Simulation summary

Task: estimate the PET-OMat-S (machine-learned potential) result for tetragonal Ag2AsAuS4 in P-42m.
Answer: volume per atom 23 Å³ per atom

Q: What does MACE-MPA-0 (machine-learned potential) give for orthorhombic AgCuIn2 in Pmm2 (at 4 GPa)?
A: The volume per atom is 19 Å³ per atom.